Computed values

At the r2SCAN+rVV10 level, monoclinic (P21/c) Hf0.5Zr0.5O2 with Sr on 3.12% of the cation sites and Ta on 6.25% of the cation sites (stress-free, one quasi-random Zr15Hf14Ta2SrO64 cell) shows a mean Bader charge of Ta of 3.04 e, a mean Bader charge of Hf of 2.72 e, a mean Bader charge of Zr of 2.68 e, a mean Bader charge of Sr of 1.58 e and a mean Bader charge of O of -1.34 e.